DFT results

| compound | system | method | remark | NN distance around Sc [angstrom] |
|---|---|---|---|---|
| additional scandium atom in the amorphous Si2N2O matrix | in the +2 charge state, mean over the most stable site of each cell | DFT (r2SCAN) | this method missed its lab check; a learned potential made the glass; charge or spin leaves the guest in some cells; the guest binds to a flaw of the glass in some cells | 1.95 |